DFT results

Q: What does TASK give for C on N's site with added H near the interface of SiO2 on the polar faces of GaN (depth 3.9 Å in the GaN, Ga-polar (0001) face against SiO$_{2}$, interface 1) (remark: one site in one model; one charge is only metastable; the same calculation in HSE06 missed its lab check)?
A: The transition level above valence band of GaN (+1/0) is -0.33 eV.

Task: estimate the TASK result for an O vacancy with added H and F near the interface of Al2O3 on GaN(0001) (0.8 Å into the amorphous Al2O3 from interface 1, the Ga face, (0001), of GaN against Al2O3) (remark: one site in one model; a metastable level in HSE06; the same calculation in HSE06 missed its lab check).
Answer: transition level above valence band of GaN (+2/+1) 3.08 eV and transition level above valence band of GaN (+1/0) 0.60 eV

Task: estimate the TASK result for a Ga dangling bond (backed by three N) with added O near the interface of Si3N4 on the polar faces of GaN (0.6 Å into the GaN from interface 1, the Ga face, (0001), of GaN against Si3N4) (remark: one site in one model; the glass itself may hold the carrier; a lower structure may be missing; the passivant also bonds to other atoms; the defect moves or rebonds away from this site; the same calculation in HSE06 missed its lab check).
Answer: transition level above valence band of GaN (+1/-1) 0.31 eV